First-principles data

ordered Rb₀.₅K₂.₅Bi in P3m1 by r2SCAN+rVV10 -> distance between the nearest potassium and bismuth atoms 3.55 angstrom, distance between the nearest rubidium and potassium atoms 3.67 angstrom, first-neighbor distance r(K–K) 3.68 angstrom
V₃Fe₄Al in Pmmm by DFT-r2SCAN -> product of resistivity and electron mean free path along the least favourable axis 14.3 ×10⁻¹⁶ Ω m², current spin polarization 31 %
LaYIn₂ in Fm3̄m by DFT-r2SCAN -> elastic constant C11 69.1 GPa, elastic constant C12 49.8 GPa, elastic constant C44 46.5 GPa
Ca₂Pd₂Au in Immm by DFT-r2SCAN -> bulk modulus 77 GPa
CrBr2 in C2/m by r2SCAN+U+rVV10 -> maximum spin moment within an atomic sphere 3.56 Bohr magnetons
Zr₄PdPt in Cmmm by DFT-r2SCAN -> unscreened intraband plasma energy 4.20 eV, smallest eigenvalue of the unscreened plasma frequency tensor 3.93 eV, lowest volume plasmon energy Ep 12.77 eV, plasmonic FOM (−Re ε/Im ε) at 633 nm 0.15, percentage of solar radiation absorbed by an opaque slab 38 %, visible light transmission (VLT) through a 10 nm film 19 %
K2Sr3I8 in C2/m by r2SCAN+rVV10 -> DOS effective mass md* of the conduction band 0.59 m_0, NC (300 K) 1.1e+19 per cm³, ΔE to next CB 0.10 eV, hole effective mass mp* 7.4 m_0, hole density-of-states effective mass 12 m_0, effective valence band density of states (300 K) 9.8e+20 per cm³
Co₂Mn₃Cr(PO₄)₆ in P1 by r2SCAN+U -> bulk modulus 149 GPa
TbRh₃C in Pm3̄m by DFT-r2SCAN -> wavelength at the reflectance minimum 740 nm, reflectance at the dip 48 %
Ni₆Au₂NS in R3̄m by DFT-r2SCAN -> reflectance at 450 nm 39 %, reflectance at 550 nm 41 %, reflectance at 633 nm 44 %, reflectance at 650 nm 45 %
RbCa(NH₂)₃ in C2/c by DFT-r2SCAN -> hole effective mass along c 0.96 m_0, hole effective mass along the b axis 5.2 m_0, effective mass of holes normal to the (100) plane 10 m_0
Ba₂RhPtIn₆ in Immm by DFT-r2SCAN -> reflectance at 450 nm 56 %, reflectance at 550 nm 59 %, reflectance at 633 nm 58 %, reflectance at 650 nm 58 %
ZrTiSb in Pnma by DFT-r2SCAN -> volume per atom 20.7 Å3/atom
ordered BaIn₀.₅Al₀.₅ in Amm2 by DFT-r2SCAN -> reflectance at 450 nm 43 %, reflectance at 550 nm 45 %, reflectance at 633 nm 47 %, reflectance at 650 nm 48 %
La₃In₃AlGe₂ in P6̄2m by DFT-r2SCAN -> product of resistivity and electron mean free path along the least favourable axis 50.3 ×10⁻¹⁶ Ω m²
K3Tl5Br8 in R-3m by r2SCAN shifted to the HSE06 gap with spin–orbit coupling -> long-wavelength index of refraction 2.00, ε_inf 4.01, n(589 nm) 2.10, long-wavelength refractive-index anisotropy 0.007, birefringence at 589 nm 0.009, photon energy at which the direct absorption coefficient reaches 1 μm⁻¹ 2.81 eV
Ca₂AgSi in P2₁/m by DFT-r2SCAN -> L* 78, CIELAB red-green coordinate a* 0.00, b* (CIELAB color) 8, C* 8
Y₅Ga₃ in P4/ncc by DFT-r2SCAN -> saturation magnetization 0.036 T, spin polarisation at the Fermi level -7 %
Hf₂ZnGe₂ in C2/m by DFT-r2SCAN -> interband ε2 at 3 eV 17, interband ε2 at 5 eV 12
CoCrSe₂ in Pmm2 by r2SCAN+rVV10 -> Bader volume averaged over Co sites 13.4 Å³, Bader volume averaged over Cr sites 11.9 Å³, Bader volume averaged over Se sites 28.5 Å³
BaPu(PO4)2 in C2/m by DFT-r2SCAN -> hole effective mass along the b axis 7.5 m_0, hole effective mass mh* at 9° from [100] 8.8 m_0, hole effective mass at 9 degrees from the direction perpendicular to the ab plane 12 m_0
CaLaZn₂Ga₂ in P3̄m1 by DFT-r2SCAN -> width of the hyperbolic frequency range 0.00 eV, average interband contribution to Im(ε) in the 800–2500 nm range 30
K₃CuF₆ in P2₁/c by DFT-r2SCAN -> per-atom electron population of the occupied K(3p) states 6.0, centroid of the occupied K 3p PDOS (E_VBM = 0) -9.99 eV, per-atom electron population of the occupied Cu(3d) states 8.7, centroid of the occupied Cu 3d PDOS (E_VBM = 0) -2.96 eV, per-atom electron population of the occupied F(2p) states 5.7, centroid of the occupied F 2p PDOS (E_VBM = 0) -1.56 eV
Ba2UO2(PO4)2 in P-1 by DFT-r2SCAN -> average Bader charge of Ba 1.71 e, average Bader charge of U 3.07 e, average Bader charge of P 3.86 e, average Bader charge of O -1.42 e